Computed values

| Formula | Symmetry | System | expt. | Functional | Remark | Result |
|---|---|---|---|---|---|---|
| Ac2MnPdO6 | C2/m | - | - | r2SCAN+U | - | volume 13 Å³ per atom |
| ZrLi₂Se₂S | Immm, no. 71 | - | - | hybrid DFT (HSE06) | - | energy of formation -1.5 eV per atom |
| CsMoC₂O₆ | R3̄, no. 148 | - | - | DFT (r2SCAN) | - | density 3.90 g/cm³; energy above competing phases 75 meV/atom; cohesive energy 5.53 eV/atom |
| BaS·6H₂O | Pmm2, no. 25 | - | - | r2SCAN+rVV10 | - | density 2.66 g/cm³; energy above competing phases 36 meV/atom; cohesive energy 3.70 eV/atom |
| RhPdBi4 | P4/mmm | - | - | DFT (r2SCAN) | - | computed band gap 0.0 eV |
| RbNaHfF6 | F-43m | - | - | DFT (r2SCAN) | - | density 4.22 g/cm³; energy above competing phases 20 meV/atom; cohesive energy 5.16 eV/atom |
| Ni₂DySi₂ | I4/mmm, no. 139 | - | - | DFT (PBE) | - | volume 15 Å³ per atom |
| Th2AsON | P3m1 | - | - | DFT (r2SCAN) | - | energy of formation -2.5 eV per atom |
| HoO(OH) | Pmn21 | - | - | r2SCAN+rVV10 | - | density 7.84 g/cm³; energy above competing phases 33 meV/atom |
| Pb(OH)2·H2O | P21 | - | - | r2SCAN+rVV10 | - | computed least direct gap 4.07 eV |
| CsV3O8 | P-3m1 | - | - | DFT (r2SCAN) | - | computed band gap 1.5 eV |
| bismuth dioxide | I4₁/amd, no. 141 | - | - | r2SCAN+D4 | - | net moment 0.0 μB per atom |
| CuPtTi₂ | I4/mmm, no. 139 | - | - | DFT (r2SCAN) | - | largest atomic moment 0.62 μB; magnetisation 0.00 T; size of the spin polarisation at Fermi level 0.0 %; lead of parallel spins over the best other order -6 meV per magnetic atom |
| L12 Ru₃Nb | - | - | - | DFT (r2SCAN) | - | shear modulus 134 GPa; Young's modulus 349 GPa |
| Zn₂CuCa₂P₃ | P6₃/mmc, no. 194 | gap: HSE06, wavelength: 589, thickness: 500 | - | r2SCAN with independent particles and HSE06's gap, where absorption reaches 1 per μm | by direct transitions alone, 1.45 eV above the indirect gap | photon energy at which absorption reaches 1 per μm 2.33 eV |
| CdPb₂TeO₆ | C2/c, no. 15 | - | - | DFT (r2SCAN) | - | net moment 0.0 μB per atom |
| inverse spinel nickel ferrite | Imma, no. 74 | - | NiFe2O4 (Fd-3m): density = 5.38 g/cm³ (theoretical (fully dense) density) | DFT (r2SCAN) | - | density 5.44 g/cm³; energy above competing phases -42 meV/atom; cohesive energy 5.20 eV/atom |
| SnCaTeO₆ | P312, no. 149 | - | - | DFT (r2SCAN) | - | energy of formation -1.9 eV per atom |
| Zn3VSiN5 | P21 | - | - | DFT (r2SCAN) | - | volume 11 Å³ per atom |
| chromium trioxide | Ama2, no. 40 | - | - | DFT (r2SCAN) | - | strongest Raman line above 50 cm⁻¹ 1070 cm⁻¹; scattering efficiency of the strongest Raman line above 50 cm⁻¹ 454.6 10⁻⁹ per cm and steradian; scattering efficiency of all the Raman lines above 50 cm⁻¹, longitudinal ones aside 1897.3 10⁻⁹ per cm and steradian; share of the strongest Raman line in the area of all above 50 cm⁻¹, longitudinal ones aside 24 %; highest vibration at Γ, without the longitudinal shift 1070 cm⁻¹ |
| C2O2S3 | P21 | - | - | r2SCAN+D4 | - | density 1.98 g/cm³; energy above competing phases 247 meV/atom |
| In₃PdNi₂Lu₃ | P6̄2m, no. 189 | - | - | DFT (r2SCAN) | - | volume 20 Å³ per atom |
| Ga₄Be₃Ir₄Nb₄ | P4̄3m, no. 215 | - | - | DFT (r2SCAN) | - | volume 15 Å³ per atom |
| SrBa₂Cl₆ | Immm, no. 71 | - | - | r2SCAN+rVV10 | - | density 3.44 g/cm³; energy above competing phases 23 meV/atom; cohesive energy 4.56 eV/atom |